* Ga7AlAs8 [F-43m], point defect W_Ga, ordered alloy, Wyckoff position 4a, coordinated by 4 As at an average distance of 2.46 Å: DD-RSH-CAM highest stable charge 1 e, lowest stable charge -1 e
* trigonal Te [P3121], point defect Fe_i: r2SCAN+rVV10 with HSE06 band edges (remark: a lower state may be missing; a further charge may be stable; a charge may not be stable; this method missed its lab check) highest stable charge 2 e
* α-BeO, point defect Ce_Be: HSE06 (remark: not checked against measurements) highest stable charge 2 e, lowest stable charge -3 e
* ZnSe, point defect Mn_i: DD-RSH-CAM (remark: a lower state may be missing; a further charge may be stable; this method missed its lab check) highest stable charge 2 e, lowest stable charge 0.00 e
* Aurivillius-phase SrBi2Ta2O9 [Cmc21], point defect Ir_Sr: DD-RSH-CAM (remark: a further charge may be stable) highest stable charge 3 e, lowest stable charge -1 e
* 2H-MoSe2, point defect Cd_Mo: r2SCAN+rVV10 with HSE06 band edges highest stable charge 1 e, lowest stable charge -2 e
* Ga3AlP4 [P-43m], point defect Ti_i, atomically ordered alloy: HSE06 (remark: a lower state may be missing; a charge may not be stable; this method missed its lab check) highest stable charge 3 e
* luzonite Ga3AlAs4, point defect F_i, atomically ordered alloy: r2SCAN with HSE06 band edges (remark: a lower state may be missing) highest stable charge 1 e, lowest stable charge -1 e
* MgZn3Se4 [P-43m], point defect N_i, atomically ordered alloy: HSE06 (remark: a lower state may be missing; this method missed its lab check) highest stable charge 1 e, lowest stable charge -1 e
* zinc blende CdS [F-43m], point defect Au_i: r2SCAN with HSE06 band edges (remark: a lower state may be missing) highest stable charge 1 e, lowest stable charge 0.00 e
* ferroelectric LiTaO3 [R3c], Ce on Ta's site: DD-RSH-CAM (remark: not checked against measurements) highest stable charge 3 e, lowest stable charge -2 e
* YAG (Y3Al5O12), point defect Se_O: DD-RSH-CAM (remark: a further charge may be stable; the carriers may be the host's own; a charge may not be stable) highest stable charge 6 e
* rhombohedral BaTiO3, point defect Ta_Ti: DD-RSH-CAM (remark: a further charge may be stable; this method missed its lab check) highest stable charge 1 e, lowest stable charge 0.00 e
* HfSiO4 [I41/amd], point defect Ba_Si: r2SCAN with HSE06 band edges highest stable charge 3 e, lowest stable charge -2 e
* AlSb, point defect Ag_Al: DD-RSH-CAM (remark: a further charge may be stable) highest stable charge 0.00 e, lowest stable charge -2 e
* GaAlSb2 [P-4m2], point defect Ru_i, atomically ordered alloy: HSE06 (remark: a lower state may be missing; this method missed its lab check) highest stable charge 1 e, lowest stable charge 0.00 e
* Pb2ZrTiO6 [R3m], point defect Se_O, 9b site, 1 Ti and 1 Zr neighbors at an average distance of 2.05 Å: r2SCAN with HSE06 band edges (remark: a lower state may be missing; a further charge may be stable) highest stable charge 6 e, lowest stable charge 0.00 e
* Ge4SeS3 [P-1], point defect Ni_i, atomically ordered alloy: r2SCAN+rVV10 with HSE06 band edges (remark: a lower state may be missing; a charge may not be stable) highest stable charge 2 e, lowest stable charge -2 e
* Zn4SeS3 [P-43m], point defect Pd_Zn, atomically ordered alloy: DD-RSH-CAM highest stable charge 1 e, lowest stable charge -2 e
* tetragonal PbTiO3 [P4mm], Pd on Ti's site: HSE06 (remark: a further charge may be stable) highest stable charge 0.00 e, lowest stable charge -4 e
* inverse spinel Zn2SnO4 [P4122], point defect Pd_Sn: r2SCAN with HSE06 band edges highest stable charge 1 e, lowest stable charge -1 e
* cubic Sc2O3, vanadium-on-Sc substitution, at the 24d position, 6 × O at ⟨d⟩ = 2.12 Å: HSE06 (remark: this method missed its lab check) highest stable charge 2 e, lowest stable charge -1 e
* In3AlAs4 [P-43m], K on Al's site, an ordered alloy: HSE06 (remark: a charge may not be stable) highest stable charge 1 e
* GaP, point defect Re_Ga: DD-RSH-CAM highest stable charge 1 e, lowest stable charge -1 e
* rock salt PbSe [Fm-3m], point defect Gd_Pb: r2SCAN+rVV10 with HSE06 band edges (remark: a further charge may be stable; this method missed its lab check) highest stable charge 1 e, lowest stable charge 0.00 e
* GaAl3P4 [P-43m], Mg on Ga's site, an ordered alloy: HSE06 (remark: not checked against measurements) highest stable charge 0.00 e, lowest stable charge -1 e
* HfZrO4 [P21], point defect Zn_Zr, atomically ordered alloy: HSE06 (remark: a further charge may be stable) highest stable charge 0.00 e, lowest stable charge -2 e
* MgZnO2 [Pmc21], point defect Gd_Mg, atomically ordered alloy: r2SCAN with HSE06 band edges (remark: a further charge may be stable; this method missed its lab check) highest stable charge 1 e, lowest stable charge 0.00 e
* zinc blende ZnS [F-43m], point defect H_S: HSE06 (remark: this method missed its lab check) highest stable charge 1 e, lowest stable charge -1 e
* monoclinic HfO2, point defect Zr_Hf: DD-RSH-CAM (remark: a further charge may be stable) highest stable charge 0.00 e
* CuAu-I GaAlAs2, point defect Fe_i, atomically ordered alloy: DD-RSH-CAM (remark: a lower state may be missing; this method missed its lab check) highest stable charge 2 e, lowest stable charge 0.00 e
* Si2CN4 [Aea2], Ca on Si's site: DD-RSH-CAM (remark: the carriers may be the host's own; a charge may not be stable; a further charge may be stable) highest stable charge 4 e